Computed values

compound  theory  radiative electron capture coefficient [10⁻¹³ cm³/s]
Hg in GaN  VASP (PBE+U)  0.365
barium in Al16Ga20N36  HSE06 momentum matrix elements and transition energies  0.187
barium in Al3Ga33N36  HSE06 momentum matrix elements and transition energies  0.138
Be–P in Al8Ga27In1N36  HSE06 momentum matrix elements and transition energies  0.745
strontium in Ga32In4N36  HSE06 momentum matrix elements and transition energies  0.119